Simulation summary

r²SCAN+rVV10 shifted to the HSE06 gap run on C8H12CuN4O6V2 (P2_1/c, no. 14) finished: real part of the refractive index for E ∥ a at 589 nm = 1.82, index of refraction along b at a wavelength of 589 nm = 1.85, index of refraction at 589 nm for light polarized perpendicular to the ab-plane = 1.95
r²SCAN shifted to the HSE06 gap + SOC run on SrMgBiF (P4/nmm, no. 129) finished: refractive index perpendicular to the c axis at 589 nm = 3.58, refractive index for 589 nm light polarised parallel to the c-axis = 3.16
r²SCAN+U shifted to the HSE06 gap run on Li2AgVCl6 (R3, no. 146) finished: refractive index perpendicular to the c axis at 589 nm = 1.95, refractive index for 589 nm light polarised parallel to the c-axis = 1.96
r²SCAN shifted to the HSE06 gap run on SrAu2F8 (I422, no. 97) finished: refractive index perpendicular to the c axis at 589 nm = 1.59, refractive index for 589 nm light polarised parallel to the c-axis = 1.69
r²SCAN+rVV10 shifted to the HSE06 gap run on CsYCoSe3 (Cmcm, no. 63) finished: real part of the refractive index for E ∥ a at 589 nm = 2.59, index of refraction along b at a wavelength of 589 nm = 2.25, refractive index for 589 nm light polarised parallel to the c-axis = 2.68
r²SCAN+rVV10 shifted to the HSE06 gap run on YPO4·2H2O (C2/c, no. 15) finished: principal refractive index at 589 nm (51° from a) = 1.63, index of refraction along b at a wavelength of 589 nm = 1.64, n at 589 nm along the indicatrix axis 25° from the crystallographic c axis = 1.66
r²SCAN+rVV10 shifted to the HSE06 gap run on K3PaBr6 (P21/c) finished: refractive index along a* (λ = 589 nm) = 1.45, index of refraction along b at a wavelength of 589 nm = 1.65, refractive index for 589 nm light polarised parallel to the c-axis = 1.64
r²SCAN+U+rVV10 shifted to the HSE06 gap run on VF4 (Pbam) finished: real part of the refractive index for E ∥ a at 589 nm = 1.75, index of refraction along b at a wavelength of 589 nm = 1.70, refractive index for 589 nm light polarised parallel to the c-axis = 1.66
r²SCAN+rVV10 shifted to the HSE06 gap run on C3H7NO (P-1, no. 2) finished: index of refraction at 8° to the b-axis for a wavelength of 589 nm = 1.49, n at 589 nm along the indicatrix axis 17° from the crystallographic c axis = 1.62, principal refractive index at 589 nm (24° from a) = 1.72
r²SCAN shifted to the HSE06 gap run on TlScF4 (C2/c, no. 15) finished: n at 589 nm along the indicatrix axis 52° from the crystallographic c axis = 1.72, index of refraction along b at a wavelength of 589 nm = 1.73, principal refractive index at 589 nm (35° from a) = 1.74
r²SCAN+rVV10 shifted to the HSE06 gap run on Na3YU2Se6 (C2/m, no. 12) finished: principal refractive index at 589 nm (43° from a) = 2.14, index of refraction at 44° to the b-axis for a wavelength of 589 nm = 2.40, n at 589 nm along the indicatrix axis 28° from the crystallographic c axis = 2.34
r²SCAN+rVV10 shifted to the HSE06 gap run on PbInCl3 (R-3, no. 148) finished: refractive index perpendicular to the c axis at 589 nm = 2.23, refractive index for 589 nm light polarised parallel to the c-axis = 2.38
r²SCAN+rVV10 shifted to the HSE06 gap run on VSe2Br2 (P-1, no. 2) finished: n at 589 nm along the indicatrix axis 9° from the crystallographic c axis = 2.74, RI (λ = 589 nm, close to the ac-plane normal) = 2.92, principal refractive index at 589 nm (13° from a) = 3.15
r²SCAN shifted to the HSE06 gap run on Sr4Pd4O11 (Pm) finished: refractive index n for 589 nm light polarised almost normal to the a–b plane = 4.34, index of refraction along b at a wavelength of 589 nm = 4.17, principal refractive index at 589 nm (6° from a) = 4.58
r²SCAN shifted to the HSE06 gap + SOC run on NaBiCl4 (C2/c, no. 15) finished: real part of the refractive index for E ∥ a at 589 nm = 1.98, index of refraction along b at a wavelength of 589 nm = 2.00, index of refraction at 589 nm for light polarized perpendicular to the ab-plane = 2.02
r²SCAN shifted to the HSE06 gap run on Ba5Yb8Zn4O21 (I4/m, no. 87) finished: refractive index perpendicular to the c axis at 589 nm = 1.95, refractive index for 589 nm light polarised parallel to the c-axis = 1.96